First-principles data

Compound & System & Method & Remark & Result \\
\hline
interstitial oxygen in amorphous indium gallium zinc oxide (In:Ga:Zn = 2:3:1) & site relaxing to a peroxide at q = 0, d(O–In) = 2.11, 2.17 Å on the first O and 2.12, 2.12 Å on the second, E$_F$ = E$_{CBM}$, μ_O = ½E(O$_2$) & HISS & a learned potential made the glass; not checked against measurements, and a related check on crystals missed; one site in one model & defect formation energy E^f[X^q] for q = 0 1.30 eV; defect formation energy E^f[X^q] for q = -2 -2.17 eV \\
N-doped amorphous Ga-Zn-O (one N_O, Ga:Zn = 2:1) & relative to half a molecule each of N$_2$ and O$_2$, electron chemical potential at the CBM, O site with original nearest neighbours Ga at 1.84, 1.88 Å and Zn at 1.96 Å & HSE06 (relaxed in HSE06) & a learned potential made the glass; not checked against measurements, and a related check on crystals missed; one site in one model & defect formation energy E^f[X^q] for q = +1 6.43 eV; defect formation energy E^f[X^q] for q = 0 4.86 eV; defect formation energy E^f[X^q] for q = -1 3.09 eV \\
O interstitial in low-density amorphous InGaZnO$_4$ (5.24 g/cm³) & at a site where it rests at charge 0 as a peroxide ion, with O bonded to Ga at 1.94 Å, Ga at 1.97 Å, and O bonded to Zn at 1.97 Å, In at 2.34 Å, Fermi level at the conduction band minimum, against ½O2 & DFT (r2SCAN) & a learned potential made the glass; not checked against measurements, and a related check on crystals missed; one site in one model & defect formation energy E^f[X^q] for q = 0 0.75 eV \\
interstitial H near the interface of amorphous HfO2 on amorphous In2O3 & 1.7 Å into the amorphous In2O3 from interface 2, bonded to 1 O at charge +1, bonded to 2 In at charge -1, Fermi level at the VBM of amorphous In2O3, against H2 molecules & DFT (r2SCAN) & one site in one model; not checked against measurements & E^f (q = +1) -2.93 eV; E^f (q = -1) 3.20 eV \\
CH$_3$O/Ru(0001) with 1.3 EtCp nm⁻² preadsorbed & cell cross-section 1.59 nm^2 & rev-vdW-DF2 & this method missed its lab check on clean surfaces & formation energy referenced to gas-phase CH$_4$, H$_2$O and H$_2$ 0.46 eV \\
F-doped amorphous In-Ga-O (one F_O, In:Ga = 3:1) & E$_F$ at CBM, vs. ½F$_2$ and ½O$_2$, original O-site coordination: 1 Ga (1.85 Å) + 3 In (2.17, 2.31, 2.32 Å) & hybrid DFT (HSE06) & a learned potential made the glass; not checked against measurements; one site in one model & defect formation energy E^f[X^q] for q = +1 -0.65 eV \\
CHCHCHCH adsorbed on the Mo(110) surface & - & rev-vdW-DF2 & this method missed its lab check & ΔE$_{form}$ (ref. CH$_4$(g) and H$_2$(g)) 2.23 eV \\
Mo(NH)F$_4$ bound to the (001) face of β-Mo$_2$N terminated by both molybdenum and nitrogen & - & r2SCAN+rVV10//rev-vdW-DF2 & the same calculation in rev-vdW-DF2 missed its lab check & ΔE$_f$ [Mo(s), HF(g), NH$_3$(g), H$_2$(g) reference] -6.43 eV \\
an O vacancy near the interface of amorphous HfO2 on amorphous InGa3Zn2O8 & 0.9 Å into the amorphous HfO2 from interface 2, at a site bonded to 2 Hf + 1 Zn, Fermi level at the VBM of amorphous InGa3Zn2O8, against O2 molecules & HISS & one site in one model; not converged with the cell's size; a lower structure may be missing; not checked against measurements & E^f (q = +2) -2.98 eV \\
interstitial fluorine in amorphous indium gallium zinc oxide (In:Ga:Zn = 1:3:2) & site of a twofold-coordinated fluoride anion at charge -1, F–Ga and F–Zn distances of 1.91 and 2.16 Å respectively, Fermi energy at the conduction band edge, with respect to ½F$_2$ & HSE06 (relaxed in HSE06) & a learned potential made the glass; not checked against measurements; one site in one model & defect formation energy E^f[X^q] for q = -1 -3.59 eV \\
SiI2OCH3 adsorbed on Si-terminated ZrSi2(021) (axes c < a < b) & - & rev-vdW-DF2 & this method missed its lab check & formation energy against CH$_4$(g), H$_2$O(g), SiH$_4$(g), HI(g) and H$_2$(g) -2.75 eV \\
near-interface N vacancy in Al$_2$O$_3$/GaN(0001) & 0.9 Å into the GaN from interface 2, the N face, (000-1), of GaN against Al2O3, at a site bonded to 1 Al + 3 Ga, Fermi level at the VBM of GaN, against N2 molecules & hybrid DFT (HSE06) & one site in one model; not checked against measurements & E^f (q = +2) -0.61 eV; E^f (q = +1) 0.13 eV; E^f (q = 0) 3.56 eV; E^f (q = -1) 7.42 eV \\